Simulation summary

ordered CaSe0.5Te0.5 in R-3m, #166 (-1% biaxial strain in the (10-10) plane) was studied in PET-OMAD-S (machine-learned potential), where its elastic strain energy equals 1.555 meV atom⁻¹ and its average in-plane stress (tensile positive) equals -0.885 GPa.
Within PET-OMat-S+D3(BJ) (machine-learned potential), orthorhombic silicon(IV) selenide in Ibam, #72 (+3% biaxial strain in the (100) plane, other dimensions held) is found to have an elastic strain energy of 8.392 meV atom⁻¹ and an average in-plane stress (tensile positive) of 1.528 GPa.
Within PET-MAD-S 1.6 (machine-learned potential), InGaNAs in R3m, #160 (+1.2% biaxial strain in the (0001) plane) is found to have an elastic strain energy of 1.436 meV atom⁻¹ and an average in-plane stress (tensile positive) of 1.049 GPa.
Mg3CoF8 in Cmmm, #65 (-1% biaxial strain in the (100) plane) was studied in MACE-MPA-0 (machine-learned potential), where its elastic strain energy equals 1.704 meV atom⁻¹ and its average in-plane stress (tensile positive) equals -2.387 GPa.